Calculated properties

Calculations on Ca at the Mg position (Ca_Mg) in MgSc3Ir2 (P4/mmm, tetragonal) (1 out of 4) with r2SCAN+SOC yield a DOS within ~0.4 eV of EF of 0.538 states/eV per atom.
Calculations on Mg4Ce2PtCu (Pm, monoclinic) with PBEsol+SOC (remark: doubtful: the average over energy may be far from the value at the Fermi level itself, and can even change the other way) yield a DOS within ~0.4 eV of EF of 2.319 states/eV per atom.